| compound | case | functional | mean polar displacement of the anions from their fluorite sites [Å] |
|---|---|---|---|
| polar orthorhombic (Pca21) Hf0.5Zr0.5O2 with Sn on 6.25% of the cation sites | (111) film at 0% biaxial strain, one quasi-random Hf15Zr15Sn2O64 cell | r2SCAN+rVV10 | 0.280 |
| polar Pca2₁ phase of ZrO₂ doped with N on 3.12% of anion sites and compensated by vacancies on 1.56% of O sites | epitaxial (111) film, in-plane biaxial strain of 0%, Zr₃₂O₆₁N₂ supercell | r2SCAN+rVV10 | 0.272 |